Simulation summary

crystal, symmetry, case, functional, remark, surface energy per unit area [J m⁻²], lab value
tetragonal tin monophosphide(100) surface, -, film thickness 11.6 Å, PET-OMAD-S (machine-learned potential), -, 0.74, -
Pb₅SSe₂Te₂(11-20) surface, "R3m, rhombohedral", film thickness 4.4 Å, DFT-PBEsol, -, 0.26, -
PbSnSi₃CGe₄(010) surface, "Cm, monoclinic", film thickness 5.8 Å, PW91, doubtful: it includes the strain energy of another functional's geometry, 0.63, -
Ni, Fm-3m, "(001) surface, 5.2 Å film", DFT-PBE, doubtful: it includes the strain energy of another functional's geometry, 2.25, Ni (Fm-3m): mean surface energy = 2.28 J/m² (crystal-vapor)
Pd₂GeSi(010) surface, "P2₁/m, monoclinic", film thickness 6.9 Å, PET-OMat-S (machine-learned potential), -, 1.05, -
Pb₂SSe(11-20) surface, "R-3m, rhombohedral", film thickness 8.5 Å, PW91, doubtful: it includes the strain energy of another functional's geometry, 0.25, -
IrWO₄(010) surface, "Cmmm, orthorhombic", film thickness 6.7 Å, SevenNet-l3i5 (machine-learned potential), -, 0.87, -
VTa₂CN₂(010) surface, "Amm2, orthorhombic", film thickness 13.4 Å, DFT (LDA), -, 3.93, -